Simulation summary

crystal, space group, system, method, remark, result
CaZnGa2Si, Imm2, -, PBEsol, -, density of electronic states g(E) within roughly 0.2 eV on either side of the Fermi level 0.216 states/eV per atom; free-carrier plasma energy averaged over all directions 4.765 eV; (ρλ)_avg over directions 20.01 10⁻¹⁶ Ω m²
CaCdZn2Te4, P-4m2, -, PBEsol, -, lowest optical phonon frequency at Γ (imaginary shown as negative) 21.43 cm⁻¹
InZnAu4Ca, "I-4m2, No. 119", -, GAM, -, density of electronic states g(E) within roughly 0.2 eV on either side of the Fermi level 0.384 states/eV per atom
NiRuNb2, "P4/mmm, No. 123", constrained to the W2RuNi lattice, PET-OMat-S (machine-learned potential), without LO-TO splitting, highest Γ-point phonon frequency 300 cm⁻¹